formula & symmetry & functional & result \\
\hline
Ba2RhPtIn6 & Immm & DFT-r2SCAN & interband ε2 (0.5 eV) 23; interband ε2 (0.75 eV) 27; interband ε2 (1 eV) 31; interband ε2 (1.25 eV) 34; interband ε2 (1.5 eV) 31; interband ε2 (2 eV) 25 \\
tetragonal VPt$_{8}$ & I4/mmm & DFT-r2SCAN & interband ε2 (3 eV) 14; interband ε2 (5 eV) 5.4 \\
orthorhombic Ba$_{3}$Zn$_{9}$In$_{2}$ & Immm & DFT-r2SCAN & interband ε2 (3 eV) 10; interband ε2 (5 eV) 3.6 \\
trigonal Y$_{3}$Al$_{4}$Si$_{6}$ & P-3m1 & DFT-r2SCAN & interband ε2 (3 eV) 17; interband ε2 (5 eV) 11 \\
Sc6AsSe3S2 & C2/m & DFT-r2SCAN & interband ε2 (3 eV) 4.3; interband ε2 (5 eV) 8.1 \\
CaNbRu & P4/nmm & DFT-r2SCAN & interband ε2 (0.5 eV) 32; interband ε2 (0.75 eV) 20; interband ε2 (1 eV) 19; interband ε2 (1.25 eV) 23; interband ε2 (1.5 eV) 18; interband ε2 (2 eV) 18 \\
triclinic ordered Ga$_{0.6}$Al$_{0.4}$ & P-1 & DFT-r2SCAN & interband ε2 (3 eV) 5.1; interband ε2 (5 eV) 0.99 \\
tetragonal CaMgRh$_{2}$Ge$_{2}$ & P4mm & DFT-r2SCAN & interband ε2 (3 eV) 11; interband ε2 (5 eV) 6.7 \\
tetragonal MgCuIn$_{2}$ & P4mm & DFT-r2SCAN & interband ε2 (3 eV) 5.3; interband ε2 (5 eV) 2.0 \\
rhombohedral PdPt$_{3}$Sb$_{8}$ & R-3 & DFT-r2SCAN & interband ε2 (0.5 eV) 8.1; interband ε2 (0.75 eV) 18; interband ε2 (1 eV) 23; interband ε2 (1.25 eV) 19; interband ε2 (1.5 eV) 29; interband ε2 (2 eV) 35 \\
NiPd3Ge4 & Pm & DFT-r2SCAN & interband ε2 (3 eV) 15; interband ε2 (5 eV) 9.5 \\
hexagonal Mg$_{5}$Ga$_{2}$Al & P6$_{3}$/mmc & DFT-r2SCAN & interband ε2 (0.5 eV) 90; interband ε2 (0.75 eV) 55; interband ε2 (1 eV) 52; interband ε2 (1.25 eV) 34; interband ε2 (1.5 eV) 28; interband ε2 (2 eV) 46 \\
tetragonal Ca$_{4}$MgAg$_{3}$ & P4/mmm & DFT-r2SCAN & interband ε2 (0.5 eV) 21; interband ε2 (0.75 eV) 6.2; interband ε2 (1 eV) 3.6; interband ε2 (1.25 eV) 3.5; interband ε2 (1.5 eV) 5.1; interband ε2 (2 eV) 6.4 \\
rhombohedral Ta$_{2}$AuC & R-3m & DFT-r2SCAN & interband ε2 (3 eV) 16; interband ε2 (5 eV) 9.5 \\
rhombohedral InSnTe$_{2}$ & R-3m & r²SCAN+rVV10 & interband ε2 (3 eV) 18; interband ε2 (5 eV) 3.4 \\
tetragonal MgHf$_{4}$In$_{5}$ & P4/mmm & DFT-r2SCAN & interband ε2 (0.5 eV) 68; interband ε2 (0.75 eV) 39; interband ε2 (1 eV) 28; interband ε2 (1.25 eV) 25; interband ε2 (1.5 eV) 21; interband ε2 (2 eV) 21 \\
BaTe2Y & R3m & r²SCAN+rVV10 & interband ε2 (3 eV) 3.4; interband ε2 (5 eV) 8.5 \\
tetragonal SrPdAuSn$_{2}$ & P4/nmm & DFT-r2SCAN & interband ε2 (0.5 eV) 50; interband ε2 (0.75 eV) 38; interband ε2 (1 eV) 24; interband ε2 (1.25 eV) 21; interband ε2 (1.5 eV) 22; interband ε2 (2 eV) 14 \\
tetragonal La$_{3}$Ag$_{2}$Al & P4/mmm & DFT-r2SCAN & interband ε2 (0.5 eV) 54; interband ε2 (0.75 eV) 41; interband ε2 (1 eV) 34; interband ε2 (1.25 eV) 32; interband ε2 (1.5 eV) 30; interband ε2 (2 eV) 16 \\
tetragonal NdScSi & I4/mmm & DFT-r2SCAN & interband ε2 (0.5 eV) 18; interband ε2 (0.75 eV) 18; interband ε2 (1 eV) 19; interband ε2 (1.25 eV) 16; interband ε2 (1.5 eV) 21; interband ε2 (2 eV) 17 \\
tetragonal ZrNiBN & P4/nmm & DFT-r2SCAN & interband ε2 (0.5 eV) 29; interband ε2 (0.75 eV) 23; interband ε2 (1 eV) 17; interband ε2 (1.25 eV) 17; interband ε2 (1.5 eV) 18; interband ε2 (2 eV) 15 \\
tetragonal Ni$_{5}$ZnGa$_{4}$ & P4/mmm & DFT-r2SCAN & interband ε2 (3 eV) 7.1; interband ε2 (5 eV) 8.7 \\
ScNi4In & F-43m & DFT-r2SCAN & interband ε2 (3 eV) 13; interband ε2 (5 eV) 9.3 \\
tetragonal ordered ScMg$_{0.2}$Zn$_{0.8}$ & P4/mmm & DFT-r2SCAN & interband ε2 (0.5 eV) 32; interband ε2 (0.75 eV) 19; interband ε2 (1 eV) 21; interband ε2 (1.25 eV) 22; interband ε2 (1.5 eV) 23; interband ε2 (2 eV) 16 \\
hexagonal Ta$_{2}$CuGa$_{3}$ & P6$_{3}$/mmc & DFT-r2SCAN & interband ε2 (3 eV) 17; interband ε2 (5 eV) 15 \\
Ti5Co4In & P4/mmm & DFT-r2SCAN & interband ε2 (0.5 eV) 69; interband ε2 (0.75 eV) 34; interband ε2 (1 eV) 20; interband ε2 (1.25 eV) 17; interband ε2 (1.5 eV) 18; interband ε2 (2 eV) 20 \\
tetragonal Au$_{2}$PdSn & I-4m2 & DFT-r2SCAN & interband ε2 (0.5 eV) 31; interband ε2 (0.75 eV) 33; interband ε2 (1 eV) 20; interband ε2 (1.25 eV) 30; interband ε2 (1.5 eV) 27; interband ε2 (2 eV) 17 \\
rhombohedral MgGeP & R-3m & DFT-r2SCAN & interband ε2 (0.5 eV) 4.2; interband ε2 (0.75 eV) 5.6; interband ε2 (1 eV) 11; interband ε2 (1.25 eV) 7.0; interband ε2 (1.5 eV) 4.7; interband ε2 (2 eV) 2.5 \\
rhombohedral CaNi$_{4}$P$_{2}$ & R-3m & DFT-r2SCAN & interband ε2 (0.5 eV) 46; interband ε2 (0.75 eV) 28; interband ε2 (1 eV) 23; interband ε2 (1.25 eV) 18; interband ε2 (1.5 eV) 15; interband ε2 (2 eV) 13 \\
Mg4Pt7Si6 & Im-3m & DFT-r2SCAN & interband ε2 (3 eV) 19; interband ε2 (5 eV) 9.4 \\
TiFe6Ga & Cmmm & DFT-r2SCAN & interband ε2 (0.5 eV) 71; interband ε2 (0.75 eV) 66; interband ε2 (1 eV) 46; interband ε2 (1.25 eV) 29; interband ε2 (1.5 eV) 23; interband ε2 (2 eV) 19 \\
cubic U$_{3}$Ni$_{3}$Sn$_{4}$ & I-43d & DFT-r2SCAN & interband ε2 (0.5 eV) 58; interband ε2 (0.75 eV) 44; interband ε2 (1 eV) 37; interband ε2 (1.25 eV) 32; interband ε2 (1.5 eV) 25; interband ε2 (2 eV) 17 \\